| Formula | Space group | System | Theory | Remark | Result | experiment |
|---|---|---|---|---|---|---|
| ordered MgSe0.25Te0.75 | P-6m2 | - | AM05 | - | calculated minimum direct energy gap 1.506 eV | - |
| WMoO6 | - | sheet | HSE06 | doubtful | ionization energy 9.8 eV | - |
| Bi3SbSeTe5 | Cm | - | GFN1-xTB (tight binding) | - | cell volume per atom 29 Å^3/atom | - |
| Mn3Ni3Sn2 | Pm | +1.2% uniaxial strain along [100] | PBE | - | cell volume per atom 14 Å^3/atom | - |
| indium lead rhenium oxide (InPb2ReO6) | Fm-3m | - | PBEsol | - | DOS within ~0.2 eV of EF 0.348 states/eV per atom; spin polarization near the Fermi level 84.27 % | - |
| intermetallic MnFePtNi9 | Amm2 | - | PBEsol | - | magnetic moment per atom 1.0 Bohr magnetons per atom | - |
| NbSnTe4 | P3m1 | -0.75% biaxial strain in the (0001) plane | rVV10 | - | DOS within ~0.2 eV of EF 0.884 states/eV per atom; E(ε) − E(0) 0.739 meV per atom; average in-plane normal stress (+ tensile, − compressive) -0.525 GPa | - |
| Sr2MnO3Cl | P4/nmm | spins ferromagnetic | rSCAN | doubtful: it includes the strain energy of another functional's geometry | heat of formation -2.8 eV atom⁻¹ | - |
| scandium oxide (Sc2O3) | R-3c | at 6 GPa | HSE06 | - | calculated minimum direct energy gap 6.320 eV | Sc2O3 (cubic, Ia-3) at ambient pressure: band gap 6.0 eV |
| orthorhombic WSnO4 | - | +2.4% biaxial strain in the (010) plane | r²SCAN | - | me* 2.06 m₀ | - |
| InGaTe2 | P4/mmm | - | PET-MAD-S 1.6 (machine-learned potential) | - | cell volume per atom 28 Å^3/atom | - |
| GaAlAsSb | P3m1 | - | optB88-vdW | without LO-TO splitting | top zone-centre optical mode 311 cm^-1 | - |